Compound; System; Method; Remark; ΔBE of Sn 3d5/2 vs. 4-fold N-coordinated Sn in gas-phase Sn(N(CH3)2)4 [eV]; Final-state (screening) part of the Sn 3d5/2 shift (relative to Sn bonded to 4 N in gaseous Sn(NMe2)4) [eV]
bare (0001)-oriented β-Si₃N₄ surface; Sn atom (bonded to 4 N, and to N of the surface) of intact adsorbed Sn(NMe2)4, coverage 0.67 per nm²; r2SCAN ΔSCF on r2SCAN+rVV10 geometries; "not checked against measurements; the surface is metastable, as it has a lower form; less sure, as electrons probably drifted into a level that the hole pulls down"; 1.22; -1.21